First-principles data

With r²SCAN+rVV10//rev-vdW-DF2, we obtain for the reaction BH* → B* + H* on Rh(111) (remark: not checked against measurements; the slab's lower magnetic state isn't used) a ΔE_rxn (species adsorbed separately) of 0.03 eV. Calculations on the reaction Ta-N + H2O → Ta-OH + H-N of one molecule with one Ta-N bond in amorphous Ta3N5 (at one 2.17 Å bond picked as typical, with the attacked Ta bonded to 7 N, and the leaving N to 3 Ta at angles of 98° and 100° to the bond) with PBE0-D3(BJ) on r²SCAN+rVV10 geometries (remark: a learned potential made the glass) yield a calculated gamma-point energy gap of the simulation cell before exposure to the molecule of 3.08 eV. Calculations on gaseous CF2Br2 (name: dibromodifluoromethane) with ωB97M-V//ωB97X-D3(BJ) yield a vertical ionisation energy (VIE) of 10.96 eV and an adiabatic ionisation potential (AIP) of 10.58 eV. With a mean-field microkinetic model on RPBE//rev-vdW-DF2 (worse than guessing on published processes), we obtain for thermal atomic layer deposition of NiAl from Ni(CO)4 followed by AlH(CH3)2 on the mixed Al/Ni-terminated NiAl(110) surface (doses: 10 Pa for 2 s then 100 Pa for 10 s, with 5 s purges) (remark: this model missed its lab check; growth from the precursor alone may be false; the model has no sink for the precursor's carbon, so any that stays limits growth; saturation is unsure, as dense layers rebuild the surface; no growth of NiAl, with solid C favoured; that may be false, as this functional puts deposition too far uphill) a net number of Al atoms deposited per unit area per cycle at 100 °C of 0.00 atoms/nm², a net number of Ni atoms deposited per unit area per cycle at 100 °C of 0.00 atoms/nm², a net number of Al atoms deposited per unit area per cycle at 200 °C of 0.00 atoms/nm² and a net number of Ni atoms deposited per unit area per cycle at 200 °C of 0.00 atoms/nm². With r²SCAN+rVV10, we obtain for the reaction O-H* + TiCl4 → O-TiCl3* + HCl at a full inhibitor layer of bis(dimethylamino)dimethylsilane (bound by SiMe2(NMe2)2 + H* → SiC4H12N* + C2H7N; 2.1 per nm²), less one molecule per cell, on a-SiO2 (4.1 OH/nm²) (A = 1.45 nm² per cell) (remark: an unconfirmed saddle; one patch of a glass that a learned potential made; the reference layer relaxed to a lower form; the slab has a lower form) a Bader net atomic charge of the reacting O at the saddle point of -1.44 e, a Bader net atomic charge of the reacting H at the saddle point of 0.55 e, a Bader net atomic charge of the reacting Ti at the saddle point of 2.12 e and a Bader net atomic charge of the reacting Cl at the saddle point of -0.65 e. Calculations on the aqueous cleavage of the Si-N bond of Si(NH2)2F-N(SiH3)2 (a cluster model of silicon nitride) by acid hydrolysis with H3O⁺ (3 further explicit waters, etchant at 1 mol/L, associative path) with PBE0-D3(BJ)/SMD//B3LYP-D4 (remark: this method missed its lab check) yield a ΔG_RC relative to isolated reactants (T = 25 °C) of 2.3 kJ mol⁻¹, a G(TS1) − G(separated reactants) for Si–O formation at 25 °C of 21.0 kJ mol⁻¹, a relative free energy ΔG of the adduct IM1 at 25 °C (separated reactants taken as zero) of -5.9 kJ mol⁻¹, a Gibbs free energy change from the isolated reactants to the second transition state (hydrogen transfer) at 25 °C of 0.7 kJ mol⁻¹, a G(INT2, adduct) − G(separated reactants) at 25 °C of -4.7 kJ mol⁻¹ and a ΔG(separated reactants → adduct IM3) at 25 °C of -59.5 kJ mol⁻¹. With r²SCAN ΔSCF, we obtain for interstitial H next to interstitial H in 2H-WS2 (P63/mmc) (2H polytype, at the measured lattice, charge 0, atom: W with 6 S at 2.38 to 2.41 Å, 4.7 Å from the defect) (remark: such values missed their lab check, which had only other elements) a W 4f XPS chemical shift relative to the defect-free host of -0.03 eV, a W 4f BE shift due to initial-state effects, relative to the perfect lattice of -0.03 eV and a screening contribution to the W 4f binding-energy shift with respect to the pristine crystal of 0.00 eV. Calculations on adsorbed atomic chlorine on the pristine β-Mo2N(001) surface (at an adsorbate coverage of 0.69 per square nanometre) with vdW-DF2 (remark: the surface is metastable, as it has a lower form; a bond of the surface opens) yield a min. d(Cl–Mo), adsorbate Cl to surface Mo of 2.61 angstrom.